At the r2SCAN on r2SCAN+rVV10 geometries level, a Ga atom (in C6H19GaN3; bonded to 3 N, and to O of the surface) of reacted Ga(NMe2)3 (turned into C6H19GaN3 (with H from the slab, on O)) on (101) face of alpha-cristobalite SiO2 carrying 4.9 hydroxyls per square nanometre as single silanols (coverage 0.61 per nm²) (remark: other products may be lower) shows a ground-state Bader charge of Ga of 1.74 e, a final-state partial charge on Ga from Bader analysis, including the charge of the core hole of 2.08 e and a gain in QTAIM electron population of the adsorbate due to the core hole (exaggerates the charge transfer) of 0.17.
At the B3LYP-D4/C-PCM level, the first transition state in the aqueous cleavage of the Si-N bond of Si(OH)2-NH in the ring Si(OH)2NH(SiH2NH)3 (a cluster model of silicon nitride) by acid hydrolysis with H3O⁺ (3 further explicit waters, etchant at 1 mol/L, associative path; at this point: Si-O forms) shows a silicon–nitrogen separation along the bond to the leaving group of 1.887 Å, an imag. freq. (abs. value) of 121 cm^-1, a silicon–oxygen separation along the forming bond of 2.346 Å and a bond angle between the attacking and departing groups of 175 °.
According to transition-state theory on optB88-vdW//r2SCAN+rVV10, the reaction Si-H* + HfCl4 → Si-Cl* + HfHCl3 on 4H-SiC(0001), with one H on each top Si atom (0.98 nm² cell, gas at 10 Pa) (remark: r2SCAN+rVV10 missed its lab check on sticking probabilities; on the hexagonally stacked one of this polytype's two terraces; other bonds change too) has a log10 of the net rate per site in s⁻¹ at 150 °C, ignoring competing reactions of -15.2, a log10 of the net rate per site in s⁻¹ at 250 °C, ignoring competing reactions of -12.4, a log10 of the net rate per site in s⁻¹ at 350 °C, ignoring competing reactions of -10.5 and a log10 of the net rate per site in s⁻¹ at 450 °C, ignoring competing reactions of -9.0.
At the scalar-relativistic PBE0 level, the isolated neutral N–Bi diatomic system (lowest electronic state found, head-on collision, by centre-of-mass energy) (remark: not checked against measurements; lacks spin-orbit coupling, which matters here) shows a r_min(E = 1 eV) of 1.554 Å, a r_min(E = 3 eV) of 1.496 Å, a r_min(E = 10 eV) of 1.368 Å, a r_min(E = 30 eV) of 1.191 Å, a r_min(E = 100 eV) of 0.943 Å and a r_min(E = 300 eV) of 0.711 Å.
At the transition-state theory on r2SCAN-D4//PBE0-D3(BJ) level, the gas-phase reaction RhCp(cod) + NH3 → Rh(NH2)(cod) + CpH (cod: 1,5-cyclooctadiene) (remark: not checked against measurements; the saddle lies below the separated products; the barrier from the reactants' complex may be much higher) shows a decadic logarithm of the rate per molecule (s⁻¹) at T = 200 °C with 100 Pa of the co-reactant of -13.4, a decadic logarithm of the rate per molecule (s⁻¹) at T = 300 °C with 100 Pa of the co-reactant of -9.9 and a decadic logarithm of the rate per molecule (s⁻¹) at T = 400 °C with 100 Pa of the co-reactant of -8.1.
At the ωB97X-D3(BJ) level, the gas-phase formation of SiHCl2NHN(CH3)2 and HCl from SiHCl3 and (CH3)2NNH2 by protonolysis shows a d(Si–N) of the new bond in the first product of 1.69 Å, a first-product Mayer bond order for the newly created Si–N bond of 1.26, a Hirshfeld partial charge on the Si atom of the first product of 0.37 e, a length of the newly formed H–Cl bond in the second product of 1.28 Å and a H-Cl Mayer BO (bond formed, product 2) of 0.99.
At the HSE06 level, the N_O defect in sinoite (Si2N2O) (in its lowest form at each charge) (remark: not checked against measurements) shows a V_rel (q = 0) of 2.9 Å^3.
At the r2SCAN+rVV10 level, polar Pca2₁ Hf0.5Zr0.5O2 with anion-site N at 3.12% and charge-compensating O vacancies at 1.56% of the O sites ((001) film at +2% biaxial strain, one quasi-random Hf16Zr16O61N2 cell) shows a theoretical density of 7.987 g/cm^3 and an effective phonon frequency of the polar modes of 289 cm^-1.
At the LAK on r2SCAN geometries level, an O atom (neighbours In at 2.16 Å (which has 5 O), In at 2.17 Å (4 O), In at 2.25 Å (6 O), In at 2.33 Å (6 O); 2.86 Å from the defect) at an O vacancy (charge +1; the missing O was bonded to 3 In and 1 Zn; nearest metals Zn at 2.0 Å, In at 2.1 Å, In at 2.5 Å, In at 3.0 Å and Zn at 3.6 Å) in a-InGaZnO (In:Ga:Zn = 4:2:3) (remark: a learned potential made the glass; it may ionize in a larger cell; this form is never the stable one in HSE06) shows a s-like net spin within the atom's PAW radius of 0.010 electrons and a p-projected spin density integrated over the atomic PAW sphere of 0.061 electrons.
At the optB88-vdW//rev-vdW-DF2 level, the reaction Al(C2H5)3Cl* → Al(C2H5)2Cl* + C2H5* on Al-terminated Al3Ti(110) (remark: the same calculation in rev-vdW-DF2 missed its lab check; an earlier saddle may be higher; only an estimate, as no saddle converged; further bonds break past the saddle) shows an activation barrier relative to the adsorbed reactant of 0.26 eV.
According to HSE06 on r2SCAN geometries, a Ga atom (bonded to 4 O; 2.42 Å from the defect) at interstitial H (charge +1; as a hydroxyl; nearest metals Ga at 2.4 Å, Ga at 2.4 Å, Ga at 2.7 Å, Ga at 2.8 Å and Ga at 3.2 Å) in amorphous In-Ga-Zn oxide (In:Ga:Zn = 1:2:1) (remark: such values missed their lab check; a learned potential made the glass; includes a lasting rearrangement of the glass) has a ⁷¹Ga quadrupole coupling constant (C_Q) of 20.6 MHz.
According to r2SCAN, Bi_Si–N_i in Si (charge +1, Cs symmetry, local vibrational mode: the highest of 3) has a fractional contribution of the defect's nitrogen atom to the kinetic energy of the mode of 0.78, a fraction of the mode's kinetic energy on a Si atom 1.73 Å from the defect's N atom of 0.09, a fraction of the mode's kinetic energy on a Si atom 1.74 Å from the defect's N atom of 0.07, a fraction of the mode's kinetic energy on a Si atom 1.75 Å from the defect's N atom of 0.06 and an angle between ⟨111⟩ and the displacement of the defect N atom of 10 °.